DFT results

solid MgNb2(C2H6O)2(OEt)12 (C2H6O has SMILES CCO) (molecular crystal, space group P-1, 1 formula unit per primitive cell, an ordered model of a disordered crystal) was studied in rev-vdW-DF2 (remark: this method missed its lab check on differences between like compounds; probably too high, as the crystal has no thermal expansion or disorder), where its sublimation entropy at 298 K and 1 bar equals 338 J/(mol K). Within PW6B95-D3(BJ)//ωB97X-D3(BJ), the gas-phase ligand-exchange reaction RuCl4 + Zn(C2H5)2 → Ru(C2H5)Cl3 + Zn(C2H5)Cl (remark: not checked against measurements; a ground state's spin is unsure) is found to have a reaction enthalpy at 298 K of -146.6 kJ/mol. Within PBEsol on r2SCAN geometries, a single Tl impurity in porous organosilicate glass (SiCOH) with methyl groups numbering two-thirds of the Si atoms (charge state q = +1, electron chemical potential at midgap, average over the cells' most stable sites) (remark: not checked against measurements; the glass is a bond-switching model) is found to have a solution energy (against bulk Tl) of 0.65 eV and a solution energy (against a free Tl atom) of -1.73 eV. A W–Mg defect pair (W_Hf–Mg_Hf) in ordered Hf0.5Zr0.5O2 in Pc, No. 7 (polar orthorhombic phase, Hf and Zr in alternate (001) planes, charge -1, spin 1/2, about C1 symmetry, nucleus: W with 7 O at 1.92 to 2.27 Å, part of the defect and with the most spin) was studied in DD-PBE0 on HSE06 geometries, where its net spin on the atom (in its Voronoi cell) equals 0.744 electrons. Within HSE06 ΔSCF on r2SCAN+rVV10 geometries, a Cl atom (bonded to 2 Ga of the surface) of reacted SiMe3Cl (split into C3H9Si (on F) and Cl (on Ga)) on β-Ga2O3(010), fluorinated to 2.9 nm⁻² terminal and 8.7 nm⁻² bridging F (surface concentration Γ = 0.73 nm⁻²) (remark: not checked against measurements; the surface is metastable, as it has a lower form; other products may be lower) is found to have a core-level Cl 2p3/2 binding-energy shift (relative to Cl bonded to Si in gaseous SiMe3Cl) of 1.39 eV. Within r2SCAN-D4/SMD//B3LYP-D4, the process SiF3(SiH2SiH3) + H2O → SiF3(OH) + Si2H6 in the aqueous phase (1 M undissociated species in pure water, implicit solvent only) (remark: checked against only a few measurements) is found to have a Gibbs energy of reaction at 25 °C of -115.4 kJ/mol. Within rev-vdW-DF2, the band of the Mo-O stretch of O bonded to Mo (mixed with the bend of NH bonded to Al and Mo; the higher in wavenumber of 2 such; one mode per cell) at the reacting site after the step N-H* + MoO2Cl2 → N-MoO2Cl* + HCl on AlN(10-10) passivated with one NH2 group on every outermost Al and one H atom on every outermost N (A_cell = 0.9 nm²) (remark: not checked against measurements; the product may have lower forms) is found to have an infrared intensity (per cell, field normal to the surface) of 0.4 km/mol. Within HSE06, a Se dopant on an O site in m-zirconium oxide (charge +3, spin 1/2, on the O site with 3 Zr at a mean 2.09 Å, about C1 symmetry, nucleus: O with 1 Se at 2.04 Å and 3 Zr at 2.15 to 2.35 Å, 2.04 Å from the atom with the most spin) (remark: this charge is never the stable one) is found to have a principal ¹⁷O hyperfine value (smallest in size) of -4.63 MHz, a principal ¹⁷O hyperfine value (middle in size) of -6.31 MHz, a principal ¹⁷O hyperfine value (largest in size) of -61.0 MHz and a core-polarization part of the isotropic ¹⁷O hyperfine coupling of 14.9 MHz. perovskite BaZrO3 with 1 Y and 1 Nb both substituting for Zr per 8 formula units (lowest-energy arrangement among those sampled, no residual stress, space group P4/m, pseudocubic axes a ≤ b ≤ c, single domain, 0 K, constant-strain conditions) was studied in PBEsol (remark: the same calculation in r2SCAN+rVV10 missed its lab check), where its mean static permittivity equals 115, its static permittivity along a equals 147, its static permittivity along b equals 147 and its static permittivity along c equals 49.4. Within DD-PBE0 on HSE06 geometries, a N–Al defect pair (N_O–Al_Si) in hafnon (hafnium orthosilicate) (charge +3, spin 1/2, about C1 symmetry, nucleus: N with 1 O at 1.16 Å, part of the defect and with the most spin) is found to have an isotropic ¹⁴N hyperfine coupling a of 21.1 MHz, an axial ¹⁴N hyperfine coupling b (A∥ = a + 2b) of 42.5 MHz, a quadrupole coupling eQVzz/h of ¹⁴N of 7.49 MHz and a net spin on the atom (in its Voronoi cell) of 0.710 electrons. Within r2SCAN, a Zn atom (bonded to 5 O; 3.00 Å from the defect) at interstitial H (charge +1; as a hydroxyl; nearest metals In at 2.4 Å, Zn at 2.4 Å, In at 2.7 Å, Zn at 2.7 Å and In at 2.7 Å) in amorphous In-Zn oxide (In:Zn = 1:1) (remark: such values missed their lab check; a learned potential made the glass) is found to have a quadrupole coupling C_Q of ⁶⁷Zn of -34.1 MHz and a field-gradient asymmetry η of 0.65. Within r2SCAN, one impact of a neutral 25 eV Ar atom on fluorinated monoclinic HfO2(-111) with 18.3 × 10¹⁴ F atoms/cm² (incident at 30° from the normal, on a line that passes 1.72 Å from F 1.0 Å above the top and 1.09 Å from Hf 0.5 Å below the top, slab at 0 K, at the moment of the greatest force on the projectile) (remark: not checked against measurements; one trajectory, not a mean) is found to have a potential energy (relative to the slab at rest and the projectile far away) of 9.79 eV. Within HSE06 on r2SCAN geometries, an O atom (bonded to 2 In and 1 Ga; to 3 In and 1 Ga without the defect; 3.45 Å from the defect) at interstitial H (charge -1; as H on metal; nearest metals In at 1.8 Å, Zn at 2.1 Å, Ga at 2.7 Å, Zn at 3.1 Å and Ga at 3.5 Å) in amorphous 3:2:1 indium-gallium-zinc oxide (remark: such values missed their lab check; a learned potential made the glass; usually not the lowest form at this charge; the sign means little, as η is near 1) is found to have a quadrupole coupling C_Q of ¹⁷O of 3.36 MHz. Within rev-vdW-DF2, the band of the bend of SiH bonded to C and two Si (mixed with the C-Si stretch of SiH2 bonded to C and Si; skeletal bend at C bonded to four Si; the highest in wavenumber of 3 such; one mode per cell) at the reacting site after the step Si2H6(g) → Si2H5* + H* (at the two atoms of one dimer (bare Si and bare C)) on clean Si(001)-2×1 (2.4 nm² cell) (remark: not checked against measurements; the product may have lower forms) is found to have an infrared intensity (per cell, field normal to the surface) of 2.2 km/mol. a single W adatom on Mo(110) with 0.25 ML Mg substituted into the top layer was studied in PBEsol (remark: the same calculation in r2SCAN+rVV10 missed its lab check on metal adatoms; the added element's arrangement is assumed), where its adsorption energy from the free atom (negative if bound) equals -7.490 eV. gaseous Al(dmpd)Cl2 (dmpd: 2,4-dimethylpentadienyl) was studied in ωB97X-D3(BJ), where its dipole moment equals 5.50 D.